First-principles data

When a Mo dopant on a vanadium site in Hf2Nb2VC5 (space group R3m) (1-in-4 replacement) is calculated with HSE06, the density of states within about 0.4 eV of the Fermi level is 0.220 states/eV per atom.